DFT results

Crystal & Symmetry & Method & Computed band gap with spin-orbit coupling [eV] \\
\hline
Ra2CmO4 & Pbam & r²SCAN & 0.62 \\
Rb$_{3}$Ag$_{2}$HgBr$_{9}$ & P-3m1, trigonal & HSE06 & 0.00 \\
ordered RhSb$_{0.75}$As$_{0.25}$ & Pm, monoclinic & HSE06 & 0.00 \\
Hf$_{3}$Fe$_{4}$Al & P4/mmm, tetragonal & r²SCAN & 0.00 \\